Simulation summary

bixbyite In$_2$O$_3$ [Ia-3], tin–zinc defect pair ($\mathrm{Sn_{In}}$–$\mathrm{Zn_{In}}$), charge +1, spin 1/2, on the In site with 6 O at a mean 2.19 Å and the In site with 6 O at a mean 2.19 Å, about C1 symmetry, nucleus: In with 6 O at 2.12 to 2.26 Å, 2.26 Å from the atom with the most spin by DD-PBE0 on HSE06 geometries (remark: a lower, rearranged state exists) => C$_Q$(¹¹⁵In) 169 MHz, ∫(ρ↑ − ρ↓) dV over the atom's Voronoi cell -0.006 electrons
wurtzite GaN [P6$_3$mc], indium–vacancy defect pair ($\mathrm{In_{Ga}}$–$\mathrm{V_{N}}$), charge +2, spin 1/2, about Cs symmetry, nucleus: In with 3 N at 2.10 to 2.11 Å, part of the defect and with the most spin by r2SCAN on HSE06 geometries => C$_Q$(¹¹⁵In) 368 MHz, ∫(ρ↑ − ρ↓) dV over the atom's Voronoi cell 0.232 electrons
ZnGaInO$_4$ [P2/m], tungsten–vacancy defect pair ($\mathrm{W_{In}}$–$\mathrm{V_{In}}$), Ga and Zn ordered in rows, charge -1, spin 1/2, on the In site with 6 O at a mean 2.19 Å and the In site with 6 O at a mean 2.19 Å, about C1 symmetry, nucleus: In with 6 O at 2.09 to 2.25 Å, 3.27 Å from the atom with the most spin by PBEsol on HSE06 geometries (remark: sensitive to the k-mesh) => C$_Q$(¹¹⁵In) 164 MHz, ∫(ρ↑ − ρ↓) dV over the atom's Voronoi cell 0.036 electrons
rutile SnO$_2$ [P4$_2$/mnm], gallium–indium defect pair ($\mathrm{Ga_{Sn}}$–$\mathrm{In_{Sn}}$), charge -1, spin 1/2, about Cs symmetry, nucleus: In with 6 O at 2.11 to 2.28 Å, part of the defect, 2.28 Å from the atom with the most spin by DD-PBE0 on HSE06 geometries => C$_Q$(¹¹⁵In) 157 MHz, ∫(ρ↑ − ρ↓) dV over the atom's Voronoi cell -0.004 electrons